First-principles data

When the reactant complex of the gas-phase reaction Hf(CH3O)(MeCp)2(CH3) + Si(OH)(NH2)3 → Hf(OSi(NH2)3)(CH3O)(MeCp)(CH3) + MeCpH (singlet; second reactant: a molecular model of a silanol on nitride; surface modeled: silicon nitride; MeCpH: 1-methylcyclopentadiene) is calculated with PW6B95-D3(BJ)//ωB97X-D3(BJ) (remark: not checked against measurements), the enthalpy at 298 K relative to the separated reactants is -34.6 kJ/mol. We ran PW6B95-D3(BJ)//ωB97X-D3(BJ) on the reactant complex of the gas-phase silylation CuCl + SiH2Cl2 → Cu(SiHCl2) + HCl (singlet) (remark: not checked against measurements) and found that its enthalpy at 298 K relative to the separated reactants is -83.3 kJ/mol. When the encounter complex for gas-phase conversion of TaBr<sub>5</sub> and AlI<sub>3</sub> into TaBr<sub>4</sub>I and AlBrI<sub>2</sub> by ligand exchange (singlet) is calculated with ωB97M-V//ωB97X-D3(BJ) (remark: not checked against measurements), the enthalpy at 298 K relative to the separated reactants is -48.2 kJ/mol. We ran PW6B95-D3(BJ)//ωB97X-D3(BJ) on the product complex of the gas-phase protolysis Pt(CH2CHCH2)2 + HCl → Pt(CH2CHCH2)Cl + CH3CHCH2 (singlet) (remark: not checked against measurements) and found that its enthalpy at 298 K relative to the separated reactants is -110.5 kJ/mol. We ran PBE0-D3(BJ)//ωB97X-D3(BJ) on the complex of Ga(CH<sub>3</sub>)<sub>2</sub>Cl with SiH<sub>2</sub>ClCH<sub>3</sub> formed when Ga(CH<sub>3</sub>)<sub>3</sub> and SiH<sub>2</sub>Cl<sub>2</sub> exchange ligands in the gas phase (singlet) (remark: not checked against measurements) and found that its enthalpy at 298 K relative to the separated reactants is -96.9 kJ/mol. When an intermediate of the gas-phase ligand exchange Nb(N(CH3)2)5 + AlH3 → NbH(N(CH3)2)4 + AlH2(N(CH3)2) (singlet, with both the old and the new bonds) is calculated with PBE0-D3(BJ)//ωB97X-D3(BJ) (remark: not checked against measurements), the enthalpy at 298 K relative to the separated reactants is -158.2 kJ/mol. We ran ωB97M-V//ωB97X-D3(BJ) on the reactant complex of the gas-phase reaction HfCpCl3 + Si(NH2)(OSiH3)3 → Hf(NHSi(OSiH3)3)Cl3 + CpH (singlet; second reactant: a molecular model of an amino group on oxide; surface modeled: silicon oxynitride) (remark: not checked against measurements) and found that its enthalpy at 298 K relative to the separated reactants is -99.4 kJ/mol. When the post-reactive complex in the gas-phase reaction of NbF<sub>5</sub> with HI to give NbF<sub>4</sub>I and HF (singlet) is calculated with r2SCAN-D4//ωB97X-D3(BJ) (remark: not checked against measurements), the enthalpy at 298 K relative to the separated reactants is 14.2 kJ/mol. We ran r2SCAN-D4//ωB97X-D3(BJ) on the pre-reactive complex of the abstraction In(CH<sub>3</sub>)<sub>3</sub> + H → In(CH<sub>2</sub>)(CH<sub>3</sub>)<sub>2</sub> + H<sub>2</sub> in the gas phase (doublet) (remark: not checked against measurements) and found that its enthalpy at 298 K relative to the separated reactants is -68.9 kJ/mol. When the product complex of the gas-phase ligand exchange RhCl(PF3)2 + Zn(C2H5)2 → Rh(C2H5)(PF3)2 + Zn(C2H5)Cl (singlet) is calculated with r2SCAN-D4//ωB97X-D3(BJ) (remark: not checked against measurements), the enthalpy at 298 K relative to the separated reactants is -173.5 kJ/mol. When the reactant complex of the gas-phase insertion Si(CH3)3(N(CH3)2) + SiCl2 → CH3N(CH3)Si(CH3)2SiCl2CH3 (singlet) is calculated with PBE0-D3(BJ)//ωB97X-D3(BJ) (remark: not checked against measurements), the enthalpy at 298 K relative to the separated reactants is -103.9 kJ/mol. We ran PBE0-D3(BJ)//ωB97X-D3(BJ) on an intermediate minimum on the potential energy surface for the gas-phase ligand exchange Ga(CH<sub>3</sub>)<sub>3</sub> + TiCl<sub>4</sub> → Ga(CH<sub>3</sub>)<sub>2</sub>Cl + Ti(CH<sub>3</sub>)Cl<sub>3</sub> (singlet, with both the old and the new bonds) (remark: not checked against measurements) and found that its enthalpy at 298 K relative to the separated reactants is 0.3 kJ/mol. When the reactant complex of the gas-phase ligand exchange Ru(EtCp)(dmpd) + AlH3 → RuH(dmpd) + AlH2(EtCp) (singlet; dmpd: 2,4-dimethylpentadienyl) is calculated with PW6B95-D3(BJ)//ωB97X-D3(BJ) (remark: not checked against measurements), the enthalpy at 298 K relative to the separated reactants is -90.8 kJ/mol. When an intermediate of the gas-phase ligand exchange NbCl5 + AlH(CH3)2 → NbHCl4 + Al(CH3)2Cl (singlet, with both the old and the new bonds) is calculated with r2SCAN-D4//ωB97X-D3(BJ) (remark: not checked against measurements), the enthalpy at 298 K relative to the separated reactants is -134.7 kJ/mol. We ran ωB97M-V//ωB97X-D3(BJ) on the TiBr₃Cl···AlBrCl₂ product complex formed by gas-phase ligand exchange between TiBr₄ and AlCl₃ (singlet state) (remark: not checked against measurements) and found that its enthalpy at 298 K relative to the separated reactants is -51.0 kJ/mol. We ran ωB97M-V//ωB97X-D3(BJ) on the product complex of the gas-phase reaction Hf(CH3O)3Cp + SiF(OH)(OSiH3)2 → Hf(OSiF(OSiH3)2)(CH3O)2Cp + CH3OH (singlet; second reactant: a molecular model of a silanol beside a fluoride; surface modeled: silica) (remark: not checked against measurements) and found that its enthalpy at 298 K relative to the separated reactants is -94.1 kJ/mol.